{"compound": "amorphous InGaZnO4 of low density (5.24 g/cm³)", "system": "Zn atom (bonded to 4 O and 1 H; to 4 O without the defect; 2.22 Å from the defect) at an O vacancy holding two H (charge +2; as one H on metal and a hydroxyl; the missing O was bonded to 2 In and 2 Zn; nearest metals In at 2.0 Å, In at 2.2 Å, Zn at 2.2 Å, Zn at 2.3 Å and Ga at 3.4 Å)", "method": "DFT (r2SCAN)", "remark": "not checked against measurements; a learned potential made the glass; without the cell's charged background, about 0.2 eV higher per unit of positive charge; with the core hole its sign may differ", "initial-state contribution to the Zn 1s binding energy shift from the average over Zn atoms in the defect-free film [eV]": 0.91, "initial-state ΔBE(Zn 1s) vs. the same atom without the defect [eV]": 0.76}
{"compound": "SiO2(101) (α-cristobalite, 4.9 single silanols/nm²)", "system": "band of the Si-O stretch of OH bonded to Hf and Si (mixed with the motion of the slab's own bonds; one mode per cell) at the reacting site after the step Hf-O-H* + ZrCl4 → Hf-O-ZrCl3* + HCl (earlier: HfCl4 binds at O-H and loses Cl as HCl, then H2O replaces the grafted group's Cl with OH, releasing HCl (three times)), cell area 1.6 nm²", "method": "rev-vdW-DF2", "remark": "not checked against measurements; the product may have lower forms; less sure, as it couples to atoms that were held", "IR intensity per cell with the field normal to the surface [km/mol]": 7.0}
{"compound": "Ru(0001) + (2×2)-O_hcp at θ = 1/4", "system": "reaction MoO2Cl2 → MoOCl2* + O*, 1.01 nm² supercell", "method": "optB88-vdW//r2SCAN+rVV10", "remark": "not checked against measurements", "energy change of reaction from isolated reactants to adsorbed products [eV]": -1.56}